trigonal CsSrBiO3 [P-3m1] was studied in r2SCAN meta-GGA, where its net magnetic moment equals 0.0 μB/atom.
tetragonal V2O5 [P4/n] was studied in r2SCAN meta-GGA, where its formation energy equals -2.5 eV/atom. Measurements on V2O5 (Pmmn) find a formation enthalpy of -370.6 kcal/mol (298.15 K).
Within r2SCAN with spin-orbit coupling, MgO2 [Pnnm] (temperature: 600, doping: 21) is found to have a peak power factor with electrons at 600 K for 10 fs of 27.2 μW/(cm K²), a peak power factor with electrons at 600 K for 10 fs along the best axis of 38.5 μW/(cm K²), a conductivity mass with 10²¹ holes per cm³ at 600 K of 3.98 mₑ, a peak power factor with holes at 600 K for 10 fs of 56.7 μW/(cm K²) and a peak power factor with holes at 600 K for 10 fs along the best axis of 117.9 μW/(cm K²).
TlBiP2S6 [P21] was studied in at 0 K, r2SCAN+rVV10, where its largest clamped Pockels coefficient r equals 22.18 pm/V, its clamped n³r in the best direction equals 433.6 pm/V and its largest clamped n³r over the permittivity along the field equals 15.01 pm/V.
Within isotropic Eliashberg theory in r2SCAN, hexagonal Mo4ReP5 [P-6m2] is found to have a superconducting temperature by isotropic Eliashberg theory of 0.5 K.
trigonal Pb5Sb2Te5 [P3m1] was studied in r2SCAN+rVV10, where its formation energy equals -0.4 eV/atom.
monoclinic BaMg3S4 [Pm] was studied in DD-RSH-CAM with spin-orbit coupling, where its calculated excess of the least direct gap over the band gap by DD-RSH-CAM equals 0.55 eV.
monoclinic Zn2(NH2)F3 [Pc] was studied in r2SCAN+rVV10, where its calculated band gap equals 3.8 eV.
kesterite-type Cu2ZnGeS4 was studied in r2SCAN meta-GGA, where its net magnetic moment equals 0.0 μB/atom.
Within r2SCAN+rVV10, PdSbAs [P213] is found to have a formation energy of -0.3 eV/atom.
tetragonal CdZn(SeCN)4 [I-4] was studied in r2SCAN meta-GGA, where its density equals 3.21 g/cm³, its energy above competing phases equals 346 meV/atom and its cohesive energy equals 4.34 eV/atom. Measurements on CdZn(SeCN)4 (I-4) find a density of 3.338 g/cm³ (tetragonal, single crystal, X-ray density).
Within r2SCAN meta-GGA, a (013)-oriented orthorhombic La3Mg2Ag3Cd surface [Amm2] is found to have a surface energy of 0.9 J/m2.
Within r2SCAN meta-GGA, rhombohedral Cs2TlAsO3 [R3m] is found to have a mean electron effective mass of 0.57 m_e.
tetragonal Pd2Te [P4/nmm] was studied in r2SCAN, from the optical spectrum, where its plasma energy of the free electrons equals 5.35 eV.
monoclinic K2NbO3(OH) [P21] was studied in r2SCAN meta-GGA, where its volume equals 13 Å³/atom.
monoclinic (NO2)NO2Cl2F4 [Pm] was studied in r2SCAN+D4, where its formation energy equals -0.5 eV/atom.